compound & space group & case & theory & remark & result \\
\hline
trigonal GaAl$_2$As$_3$ & P3m1 & under biaxial strain of -1.2% in the (0001) plane & PET-MAD-S 1.6+D3(BJ) (machine-learned potential) & without LO-TO splitting & ω$_{max}$(Γ) 388 cm⁻¹ \\
hexagonal LaBaPI$_2$ & P$\bar{6}$m2 & pressurized to 6 GPa & DFT (LDA) & doubtful: the gap is so narrow that the bands may be crossed or inverted & computed smallest direct gap 0.246 eV \\
rhombohedral LiAu$_3$O$_2$ & R$\bar{3}$m & - & DFT (LDA) & - & single-crystal elastic constant C13 112.5 GPa; single-crystal elastic constant C33 133.8 GPa; single-crystal elastic constant C44 7.22 GPa; Hill-averaged Poisson ratio 0.473; longitudinal sound velocity v$_l$ (polycrystalline) 3.298 km/s; polycrystalline transverse sound velocity 0.742 km/s \\
tetragonal HgBa$_2$CdO$_4$ & P4/mmm & - & DFT-PBEsol & - & atomic volume 20.2 A^3/atom \\
chalcopyrite magnesium silicon arsenide & - & - & DFT-PBE & - & conduction-band effective mass 0.36 m_0 \\
ZrTiSn$_2$S$_8$ & - & two-dimensional (2D) nanosheet, biaxial in-plane strain ε = +4% & DFT-PBE & - & harmonic average of the effective mass of holes over crystal directions 1.815 m_0; strain energy per atom 27.92 meV atom⁻¹; average in-plane stress σ$_{2D}$ (+ tensile, − compressive) 2.727 N/m \\
SiGe & I-4m2 & - & AM05 & - & atomic volume 16.6 A^3/atom \\
C & - & sheet, +2% uniaxial strain in its plane, at right angles to a shortest lattice vector & GFN1-xTB (tight binding) & - & lowest zone-center optical phonon frequency (negative if imaginary) 775.4 cm⁻¹ \\
monoclinic Mg$_2$CdZnO$_4$ & Pm & - & AM05 & - & harmonic average of the effective mass of holes over crystal directions 0.835 m_0; Voigt–Reuss–Hill shear modulus 34.62 GPa; aggregate Young's modulus Y (VRH) 94.69 GPa; Hill-averaged Poisson ratio 0.368; longitudinal sound velocity v$_l$ (polycrystalline) 5.966 km/s \\
monoclinic ZrTi$_2$PdSi$_4$ & Pm & - & DFT-PBEsol & - & formation energy from the elements -0.68 eV per atom \\
cubic PtAl & Pm$\bar{3}$m & cell parameters taken from CoAl & DFT-PBEsol & without LO-TO splitting & ω$_{max}$(Γ) 394 cm⁻¹ \\
cubic NiZn$_3$ & Pm$\bar{3}$m & cell parameters taken from NiPt$_3$ & PET-OMat-S (machine-learned potential) & - & Voigt–Reuss–Hill shear modulus 22.86 GPa; aggregate Young's modulus Y (VRH) 61.85 GPa; single-crystal elastic constant C11 82.26 GPa; single-crystal elastic constant C12 63.72 GPa; single-crystal elastic constant C44 41.15 GPa; Hill-averaged Poisson ratio 0.352 \\
WReSSe$_3$ & - & two-dimensional (2D) nanosheet, biaxial in-plane strain ε = +3% & DFT-PBE & - & N(E) within ~0.2 eV of E$_F$ 0.525 states/eV per atom \\
monoclinic Ta$_3$VSe$_{10}$ & Pm & - & PET-MAD-S 1.6 (machine-learned potential) & - & atomic volume 27.2 A^3/atom \\
rhombohedral YLuScAlO$_6$ & R3 & - & MACE-MPA-0 (machine-learned potential) & - & atomic volume 12.2 A^3/atom \\
ZnSiN2 & P3m1 & -1.6% uniaxial strain along [1-100] & HSE06@PBE & - & computed band-gap energy 2.21 eV \\